| Compound | Symmetry | System | Theory | Remark | Calculated band gap [eV] | measured |
|---|---|---|---|---|---|---|
| Al3InAs4 | P-43m | - | HSE03 | - | 1.78 | - |
| Sn3Si4Ge | Cm | - | SCAN | - | 0.00 | - |
| ordered InP₀.₅Sb₀.₅ | R3̄m | - | r²SCAN | - | 0.00 | - |
| B1 InN | - | - | LDA | doubtful: so small a gap may close between the k-points | 0.01 | InN (P63mc): band gap 0.7 eV (approximate) |
| Si₂GeN₄ (010) surface | P2₁/m | 7.4-Å-thick slab | revPBE+D3(BJ) | - | 1.04 | - |
| high quartz (SiO₂) | - | - | B3LYP | - | 7.60 | SiO2 (hexagonal, P3121): band gap 8.9 eV (direct) |
| LiCuBr2 | Pmn21 | (100) surface, 8.0 Å film | HSEsol | - | 3.70 | - |
| SrSbSe₃ | R3̄ | 2D form, 2-layer slab | HSE06@PBE | - | 2.04 | - |